{"formula": "P2Se", "sg": "Cm, #8", "xc": "r2SCAN+rVV10", "Bader volume averaged over P sites [Å^3]": 21.0, "Bader volume averaged over Se sites [Å^3]": 32.7}
{"formula": "PtIrNiTi", "sg": "Pmmm, #47", "xc": "r²SCAN", "compression modulus [GPa]": 257}
{"formula": "NbW2MoB4", "sg": "Amm2", "xc": "r²SCAN", "maximum ρλ over the transport axes [×10⁻¹⁶ Ω m²]": 11.4}
{"formula": "SnNbZr2", "sg": "P4/mmm, #123", "xc": "r²SCAN", "mean Bader charge on zirconium atoms [e]": 0.90, "mean Bader charge on niobium atoms [e]": -0.56, "mean Bader charge on tin atoms [e]": -1.24}
{"formula": "GaCu2F6", "sg": "Pnnm, #58", "xc": "r²SCAN", "compression modulus [GPa]": 48}
{"formula": "LiCaBO3", "sg": "Pbca", "xc": "r²SCAN", "compression modulus [GPa]": 92}
{"formula": "ordered Ba0.75Ca0.25F2", "sg": "I4/mmm, #139", "xc": "r²SCAN", "B/G": 2.41, "longitudinal sound velocity v_L [km s⁻¹]": 4.71, "shear wave velocity [km s⁻¹]": 2.44, "v_m [km s⁻¹]": 2.73, "Debye temperature [K]": 309, "κ_L,min [W/mK]": 0.77}
{"formula": "In9Na3K", "sg": "Cmce, #64", "xc": "r²SCAN", "Bader volume averaged over K sites [Å^3]": 23.4, "Bader volume averaged over Na sites [Å^3]": 10.8, "Bader volume averaged over In sites [Å^3]": 34.2}